We ran r2SCAN+rVV10 on the etch step (*O)SiF3 + HF(g) + H2O(g) → *OH + H2O(g) + SiF4(g) (HF breaking the last Si-O back bond, with H2O as the proton's relay; once the site has reacted with 2 HF) on non-crystalline SiO₂ with free OH at an areal density of 1.4 nm⁻² (Si center with bond distances of 1.56, 1.57 and 1.58 Å to F and 1.59 Å to O before reaction, 1.59 Å bond cleaved, 1.45 nm² simulation cell) (remark: one patch of a glass that a learned potential made; one site of one small amorphous model; the saddle covers only a later part of the step; the surface is metastable, as it has a lower form) and found that its difference in outward supercell dipole between the transition state and the starting surface (TS minus surface) is -0.03 e Å.

We ran harmonic transition-state theory on rev-vdW-DF2 on the bond scission of adsorbed CCC(CH₃)CO that gives CCC(CH₂)CO* and H* on ruthenium (101̄5) (remark: this method missed its lab check on barriers) and found that its lg(k_fwd/s⁻¹) at 200 °C is 5.1, its lg(k_fwd/s⁻¹) at 300 °C is 6.4, its lg(k_fwd/s⁻¹) at 400 °C is 7.3 and its log10 of the site-normalized backward rate constant in s⁻¹ at unit coverages, 300 °C is 5.7.

When an N atom (bonded to 3 C, and to Mo of the surface; one of 2 alike) of intact adsorbed 1,3-dimethylimidazol-2-ylidene on bare Mo(110) (coverage 0.89 per nm²) is calculated with RPBE ΔSCF on r2SCAN+rVV10 geometries (remark: its lab check passed, but had no case like this), the N 1s binding energy (referenced to the Fermi level, calibrated to one measured line) is 400.13 eV.

We ran HSE06 on r2SCAN geometries on an O atom (bonded to 2 Ga and 1 Zn; 3.79 Å from the defect) at interstitial H (charge -1; as a hydroxyl; nearest metals Zn at 2.5 Å, In at 2.8 Å, Ga at 2.9 Å, In at 2.9 Å and Ga at 3.5 Å) in amorphous InGaZnO4 of low density (4.75 g/cm³) (remark: such values missed their lab check; a learned potential made the glass; it may ionize in a larger cell; metals trap two of the electrons, and in HSE06 such forms are almost never as stable as charge +1; includes a lasting rearrangement of the glass) and found that its ¹⁷O QCC (C_Q) is 5.24 MHz.

When the gas-phase reaction PdCp(allyl) + H2O → PdCp(OH) + propene is calculated with transition-state theory on r2SCAN-D4//PBE0-D3(BJ) (remark: not checked against measurements; the saddle lies below the separated products; a ground state's spin is unsure; the products need a change of spin; the barrier from the reactants' complex may be much higher), the decadic logarithm of the rate per molecule (s⁻¹) at T = 200 °C with 100 Pa of the co-reactant is -6.3, the decadic logarithm of the rate per molecule (s⁻¹) at T = 300 °C with 100 Pa of the co-reactant is -4.7 and the decadic logarithm of the rate per molecule (s⁻¹) at T = 400 °C with 100 Pa of the co-reactant is -3.6.

We ran optB88-vdW//r2SCAN+rVV10 on the reaction Si-H* + MoOCl4 → Si-(MoOCl4·H)* on H-terminated Si(100)-(2×1), one H per surface dimer atom (1.18 nm² supercell) (remark: r2SCAN+rVV10 missed its lab check on barriers) and found that its ETS − E(separated reactants) is -0.15 eV.

When a free-standing (1̄11) slab of monoclinic (P21/c) HfO₂ with 5 cation layers (both surfaces substituted, each with 1 × (3 O → 2 N) per 44 Å²) is calculated with one-shot HSE06 on r2SCAN+rVV10 orbitals and geometries (remark: not checked against measurements; the k-mesh can miss a band edge), the VBM depth below the mean vacuum level of the two faces is 6.39 eV, the mean electron affinity of the two faces is 2.00 eV and the theoretical band gap Eg (counting any surface states) is 4.39 eV.

When SiHMe3 adsorbed on hydroxylated hexagonal La2O3(0001), with 10.0 OH per nm² (0.83 intact molecules per nm²) is calculated with RPBE-D3//r2SCAN+rVV10 (remark: not checked against measurements; one of several forms of this termination; the surface is metastable, as it has a lower form), the adsorption energy (negative if bound) is -0.54 eV.

When Alᵢ in NiAl₃ (No. 62) (lowest-energy non-dumbbell interstitial found, in an open site) is calculated with PBEsol + dilute-defect thermodynamics (remark: not checked against measurements), the effective defect formation energy E_f,eff from the local Arrhenius slope of concentration at 300 °C, stoichiometric compound is 2.41 eV, the effective defect formation energy E_f,eff from the local Arrhenius slope of concentration at 300 °C, off-stoichiometric with 0.2 at.% excess Al is 2.06 eV and the effective defect formation energy E_f,eff from the local Arrhenius slope of concentration at 300 °C, off-stoichiometric with 0.2 at.% excess Ni is 2.68 eV.

When MoO2Br2 adsorbed on native oxide of molybdenum, modeled as amorphous MoO₃ with 4.1 OH per nm² (lateral cell area 1.46 nm², under 10 Pa of gas) is calculated with transition-state theory on r2SCAN+rVV10 (remark: not checked against measurements; one patch of a glass that a learned potential made), the base-10 logarithm of the equilibrium fractional coverage of the intact adsorbate at 250 °C, without reactions is -5.4.

We ran B2GP-PLYP-D3(BJ)//ωB97X-D3(BJ) on the gas-phase dissociative electron attachment e⁻ + MoO2(NMe2)2 → MoO(NMe2)2 + O⁻ (remark: not checked against measurements) and found that its thermochemical reaction threshold ΔE(0 K) is 5.55 eV.

When an O atom (bonded to 4 In; 2.38 Å from the defect) at an O vacancy holding one H (charge +1; as H on metal; the missing O was bonded to 3 In and 1 Zn; nearest metals Zn at 1.7 Å, In at 2.2 Å, In at 2.5 Å, In at 2.6 Å and In at 3.4 Å) in amorphous In-Ga-Zn oxide (In:Ga:Zn = 3:1:2) is calculated with r²SCAN (remark: such values missed their lab check; a learned potential made the glass; includes a lasting rearrangement of the glass), the ¹⁷O QCC (C_Q) is 0.97 MHz and the electric-field-gradient (EFG) asymmetry η is 0.81.

When the dissociation of gaseous NbCl₅(OH₂)⁺ into NbCl₄(OH₂) and Cl⁺ is calculated with ωB97M-V//ωB97X-D3(BJ) (remark: not checked against measurements), the dissociation energy (T = 0 K) is 5.95 eV.

We ran PBE0-D3(BJ)/SMD//B3LYP-D4 on the oxidation of the Ge–Si bond in Ge(OSiH₃)₂(SiH₃)-SiH₃ (a cluster model of native-oxide-covered SiGe) by aqueous peracetic acid (3 extra explicit H2O, [etchant] = 1 M, multistep oxidation pathway) (remark: this method missed its lab check) and found that its relative Gibbs energy of the pre-reactive complex (25 °C, separated reactants as zero) is 22.2 kJ mol⁻¹, its free energy of activation from the separated reactants to the first transition state at 25 °C (Ge–O bond formation with 3 hydrogen transfers) is 63.4 kJ mol⁻¹, its Gibbs free energy of the first intermediate (adduct) relative to the separated reactants at 25 °C is 59.1 kJ mol⁻¹, its Gibbs energy of the second transition state relative to the separated reactants (Si-O forms and Ge-O breaks, 25 °C) is 77.6 kJ/mol, its Gibbs energy of the second intermediate relative to the separated reactants (with the bond whole, 25 °C) is 63.0 kJ/mol and its Gibbs energy of the third transition state relative to the separated reactants (Ge-O forms, Ge-Si breaks, O-O breaks and H transfer, 25 °C) is 67.7 kJ/mol.

When the cleavage of adsorbed SiClF₃ into adsorbed SiF₃ and one Cl adatom on the Si-terminated (021) face of TiSi₂ in the C49 structure (lattice constants ordered a < c < b) is calculated with r2SCAN+rVV10//rev-vdW-DF2 (remark: the same calculation in rev-vdW-DF2 missed its lab check; the saddle is mainly another motion than the bond's breaking), the energy barrier for the surface reaction from the adsorbed initial state is 0.42 eV and the ETS − E(gas-phase reactant) is 0.16 eV.

When the reaction Si-O + H2O → Si-OH + H-O of one molecule with one Si-O bond in OH-containing amorphous SiO₂ (OH/Si molar ratio 1/6, cell composition Si₃₆O₇₅H₆) (scissile bond of 1.62 Å chosen to give a low-energy product, attacked Si center 4-fold coordinated by O, departing O 2-fold by Si with a bond angle of 152°) is calculated with transition-state theory on r2SCAN+rVV10 (remark: not checked against measurements; the glass is a bond-switching model; no tunnelling or back reaction), the log10 prefactor (s⁻¹, incl. ZPE term, 25 °C) is 13.4, the log10 of the first-order rate constant in s⁻¹ at 400 °C for a molecule adjacent to the bond is -0.2, the log₁₀ k_eff (effective rate per bond in s⁻¹, equilibrium with 1 bar gas, 400 °C) is -2.0, the log10 prefactor (s⁻¹, incl. ZPE term, 400 °C) is 12.2, the log10 of the first-order rate constant in s⁻¹ at 900 °C for a molecule adjacent to the bond is 4.7 and the log₁₀ k_eff (effective rate per bond in s⁻¹, equilibrium with 1 bar gas, 900 °C) is 0.8.

We ran ωB97M-V//ωB97X-D3(BJ) on the gas-phase dissociative electron attachment e⁻ + VO(OiPr) → V(OiPr) + O⁻ (remark: not checked against measurements; unsure, as CCSD(T) disagrees) and found that its thermochemical reaction threshold ΔE(0 K) is 4.89 eV.

When B1-phase AlN with Er occupying 41.7% of cation sites (fully relaxed, single Al₂₈Er₂₀N₄₈ SQS) is calculated with PBEsol (remark: the same calculation in HSE06 missed its lab check; 4f levels left out), the theoretical band gap Eg (counting any defect levels) is 1.30 eV.

When Si on Ni's site paired with one Ni vacancy in Ni2Si (Pnma) is calculated with r²SCAN (remark: this method missed its lab check on diffusion in compounds), the Em along c is 1.45 eV, the activation energy for diffusion along c (formation + migration), stoichiometric crystal at 300 °C is 4.52 eV and the c-direction migration barrier Em (reference: lowest metastable intermediate on the path) is 1.34 eV.

We ran PBEsol ΔSCF on r2SCAN+rVV10 geometries on an N atom (in C2H6N; bonded to 2 C, and to Al of the surface) of the adsorbed product of the step SiMe2(NMe2)2 → SiMe2(NMe2)* + NMe2* on bare (0001) surface of α-Al₂O₃ (at a coverage of 0.73/nm²) (remark: not checked against measurements; the product may have lower forms) and found that its N 1s XPS chemical shift vs. N bonded to 2 C and one Si in gas-phase BDMADMS is -1.93 eV.

When N overlayer of adatoms on Si-terminated Mo₅Si₃(110) (surface cell area 1.01 nm²) is calculated with rev-vdW-DF2 (remark: not checked against measurements; lies above a mixture of thinner and denser layers in rev-vdW-DF2), the average formation energy per adsorbate with respect to N₂ gas, 4.0 adsorbates/nm² is -0.76 eV, the average formation energy per adsorbate with respect to N₂ gas, 6.0 adsorbates/nm² is -0.62 eV and the average formation energy per adsorbate with respect to N₂ gas, 8.0 adsorbates/nm² is -0.55 eV.

When gaseous WCl5(AsH3) (name: (arsine)pentachlorotungsten) is calculated with ωB97M-V//ωB97X-D3(BJ) (remark: not checked against measurements; far from the other functionals), the first vertical ionization energy is 8.56 eV, the adiabatic ionisation potential (AIP) is 8.32 eV and the vertical detachment energy (VDE) of the anion is 3.80 eV.

When an isolated 0.75 nm thick (001) slab of TiSi (No. 62) (film of 12 atomic layers at 300 K, two Si/Ti surface layers, each 1.13 Å from the adjacent Si/Ti layer as cleaved, current flow parallel to [100]) is calculated with RPBE on rescaled r2SCAN geometries (remark: not checked against measurements; very sensitive to the Fermi level), the conductance per unit width in the ballistic limit is 2.44 G₀/nm, the ballistic conductance per unit area is 0.250 ×10¹⁵ S/m², the bulk-normalized ballistic conductance per area is 1.03 and the conductivity relative to bulk at the same constant relaxation time is 0.501.

When the gas-phase dissociative electron attachment e⁻ + Al(vinyl)2 → Al(vinyl) + C2H3⁻ is calculated with CCSD(T)//ωB97X-D3(BJ) (remark: not checked against measurements), the thermochemical reaction threshold ΔE(0 K) is 1.54 eV.